Simulation summary

gaseous Si(OH)(OtBu)2, name: bis(tert-butoxo)(hydroxo)silicon | ωB97M-V without VV10//ωB97X-D3(BJ) (remark: not checked against measurements) | mean static electronic polarizability 20.8 Å³
CH₃CH₂CH₂* → CH₃CH₂CH* + H* on the Ni/Si-terminated NiSi(010) surface (lattice parameters b < a < c) | optB88-vdW//rev-vdW-DF2 (remark: not checked against measurements) | reaction energy (each species adsorbed separately) -0.07 eV
H at the coherent interface of Rh(111) with Ru(0001), one solute atom per 0.75 nm², matched at 1:1 surface cells, rotated by 0°, Ru strained by -0.6% and -0.6% | PBEsol (remark: the same calculation in r2SCAN missed its lab check; an idealized interface, with no sites tried inside the Ru; the conductor would break within itself first) | Rice-Wang change in the work of separation per solute atom (negative if embrittling) (solute on the Ru fracture surface) -0.83 eV
rutile TiO₂, Al-for-Ti substitution, charge +1, spin 1, about Cs symmetry, nucleus: O with 3 Ti at 1.92 to 2.04 Å, 2.75 Å from the atom with the most spin, mean of 2 alike | DD-PBE0 on HSE06 geometries | isotropic ¹⁷O hyperfine coupling a -4.82 MHz | axial ¹⁷O hyperfine coupling b (A∥ = a + 2b) 2.74 MHz | quadrupole coupling eQVzz/h of ¹⁷O -1.56 MHz | net spin on the atom (in its Voronoi cell) 0.060 electrons
conversion of surface-bound H₂ to 2 H adatoms on the Ir(111) facet with an EtCp surface density of 1.2 per nm², surface cell area 1.61 nm² | rev-vdW-DF2 (remark: not checked against measurements) | reaction energy (each species adsorbed separately) -0.60 eV
gaseous CuCp(NCMe), name: (acetonitrile)(cyclopentadienyl)copper | binary-encounter-Bethe (BEB) theory on Hartree-Fock orbitals with an ωB97M-V threshold (remark: not checked against measurements; Hartree-Fock's electronic state may differ from DFT's) | total electron-impact ionization cross section at 8 eV 0.642 Å² | total electron-impact ionization cross section at 10 eV 1.66 Å² | total electron-impact ionization cross section at 12 eV 2.53 Å² | total electron-impact ionization cross section at 15 eV 4.26 Å² | total electron-impact ionization cross section at 20 eV 7.76 Å² | total electron-impact ionization cross section at 30 eV 13.6 Å²
antipolar Pbca phase of HfO₂ with uncompensated oxygen vacancies at 1.56% of the oxygen sites, epitaxially constrained to the polar phase's -2% biaxially strained (001) plane, in its own most stable orientation, Hf₃₂O₆₃ cell | HSE06 on r2SCAN+rVV10 geometries (remark: not checked against measurements) | calculated band gap (counting any defect levels) 2.74 eV
nitrogen incorporated in place of oxygen in an amorphous oxide of In, Ga and Zn in the atomic ratio 2:1:2, on a host O site, original nearest neighbours Ga (1.82 Å), Ga (1.85 Å) and Zn (1.98 Å) | DD-PBE0 (remark: a learned potential made the glass; not checked against measurements, and a related check on crystals missed; one site in one model) | transition level below conduction band (+1/-1) 1.01 eV | transition level above valence band (+1/-1) 2.08 eV